TmWC2 (Pnma) by DFT-r2SCAN -> reflectance at 450 nm 44 %, reflectance at 550 nm 48 %, reflectance at 633 nm 48 %, reflectance at 650 nm 48 %
DyRuB2 (Pnma) by DFT-r2SCAN -> reflectance at 450 nm 42 %, reflectance at 550 nm 52 %, reflectance at 633 nm 52 %, reflectance at 650 nm 51 %
Nb2Au (I4/mmm) by DFT-r2SCAN -> reflectance at 450 nm 56 %, reflectance at 550 nm 60 %, reflectance at 633 nm 62 %, reflectance at 650 nm 62 %
YbMg (Pm-3m) by DFT-r2SCAN -> reflectance at 450 nm 55 %, reflectance at 550 nm 59 %, reflectance at 633 nm 63 %, reflectance at 650 nm 64 %
YRuSi (Pnma) by DFT-r2SCAN -> reflectance at 450 nm 46 %, reflectance at 550 nm 45 %, reflectance at 633 nm 49 %, reflectance at 650 nm 49 %
BaPt2B (Ima2) by DFT-r2SCAN -> reflectance at 450 nm 40 %, reflectance at 550 nm 43 %, reflectance at 633 nm 52 %, reflectance at 650 nm 52 %
HfTe3 (Cmcm) by r²SCAN+rVV10 -> reflectance at 450 nm 30 %, reflectance at 550 nm 37 %, reflectance at 633 nm 40 %, reflectance at 650 nm 41 %
Pd6CuSn (P4/mmm) by DFT-r2SCAN -> reflectance at 450 nm 56 %, reflectance at 550 nm 62 %, reflectance at 633 nm 62 %, reflectance at 650 nm 63 %
Co8In (I4/mmm) by DFT-r2SCAN -> reflectance at 450 nm 55 %, reflectance at 550 nm 68 %, reflectance at 633 nm 68 %, reflectance at 650 nm 68 %
GdTc2P2 (I4/mmm) by DFT-r2SCAN -> reflectance at 450 nm 41 %, reflectance at 550 nm 47 %, reflectance at 633 nm 44 %, reflectance at 650 nm 43 %
MgRhCuIn (Pmmm) by DFT-r2SCAN -> reflectance at 450 nm 44 %, reflectance at 550 nm 46 %, reflectance at 633 nm 51 %, reflectance at 650 nm 53 %
Ca2MgIn3 (Fmmm) by DFT-r2SCAN -> reflectance at 450 nm 57 %, reflectance at 550 nm 63 %, reflectance at 633 nm 63 %, reflectance at 650 nm 63 %